With r2SCAN+rVV10, we obtain for AlInCa2Se5 in Cmc21 a band gap pressure coefficient of 19.4 meV/GPa, a calculated volume deformation potential of the band gap aV of -0.87 eV, a calculated dE_g^dir/d ln V of -2.23 eV and a K of 45.2 GPa.
With r2SCAN, we obtain for Y2MoO4(SeO3)2 in P-1 a band gap pressure coefficient of -18.5 meV/GPa, a calculated volume deformation potential of the band gap aV of 1.49 eV, a calculated dE_g^dir/d ln V of 1.26 eV and a K of 80.6 GPa.
Calculations on Mo3Ca2O8 in P-1 with r2SCAN+U yield a band gap pressure coefficient of 1.5 meV/GPa, a calculated volume deformation potential of the band gap aV of -0.18 eV, a calculated dE_g^dir/d ln V of 0.81 eV, a d ln M/d ln V of 0.29 and a K of 123 GPa.
Calculations on TiNiCa2O6 in R-3 with r2SCAN+U yield a band gap pressure coefficient of 18.7 meV/GPa, a calculated volume deformation potential of the band gap aV of -3.59 eV, a calculated dE_g^dir/d ln V of -3.59 eV and a K of 192 GPa.
Calculations on RhCaTeO6 in P-31c with r2SCAN yield a band gap pressure coefficient of -12.3 meV/GPa, a calculated volume deformation potential of the band gap aV of 1.23 eV, a calculated dE_g^dir/d ln V of 1.13 eV, a d ln M/d ln V of 0.08 and a K of 100 GPa.
Calculations on CsCoF3 in C2/m with r2SCAN+U yield a band gap pressure coefficient of 8.3 meV/GPa, a calculated volume deformation potential of the band gap aV of -0.40 eV, a calculated dE_g^dir/d ln V of -0.38 eV, a d ln M/d ln V of 0.02 and a K of 47.7 GPa.
With r2SCAN, we obtain for caesium dihydrogen arsenate in Fdd2 a band gap pressure coefficient of 103 meV/GPa, a calculated volume deformation potential of the band gap aV of -2.41 eV, a calculated dE_g^dir/d ln V of -2.41 eV and a K of 23.4 GPa.
Calculations on K2Ca2(SO4)3 in P213 with r2SCAN yield a band gap pressure coefficient of 95.6 meV/GPa, a calculated volume deformation potential of the band gap aV of -3.48 eV, a calculated dE_g^dir/d ln V of -3.45 eV and a K of 36.4 GPa.
With r2SCAN+rVV10, we obtain for Al2NiSe4 in R-3m a band gap pressure coefficient of -28.0 meV/GPa, a calculated volume deformation potential of the band gap aV of 1.01 eV, a calculated dE_g^dir/d ln V of 1.04 eV, a d ln M/d ln V of 0.14 and a K of 35.9 GPa.
With r2SCAN, we obtain for RuP3O9 in C2/c a band gap pressure coefficient of 11.9 meV/GPa, a calculated volume deformation potential of the band gap aV of -0.84 eV, a calculated dE_g^dir/d ln V of -0.84 eV, a d ln M/d ln V of 0.16 and a K of 70.5 GPa.
Calculations on BiN3S4Cl4 in P-1 with r2SCAN+rVV10 yield a band gap pressure coefficient of -25.5 meV/GPa, a calculated volume deformation potential of the band gap aV of 0.37 eV, a calculated dE_g^dir/d ln V of -0.03 eV and a K of 14.6 GPa.
Calculations on YLa3S6 in R-3 with r2SCAN+rVV10 yield a band gap pressure coefficient of -5.9 meV/GPa, a calculated volume deformation potential of the band gap aV of 0.38 eV, a calculated dE_g^dir/d ln V of 0.38 eV and a K of 63.3 GPa.